First-principles data

formula	space group	system	functional	result
ZrTa5Nb4	P4/mmm	-	PET-MAD-S 1.6 (machine-learned potential)	volume 19 A^3/atom
Ba2TiO4	P21/c, no. 14	Se replacing Ti (Se(Ti)), substitution level 1/4	M06-2X	calculated largest energy gap near the Fermi level 6.926 eV; calculated HOMO-LUMO gap 6.926 eV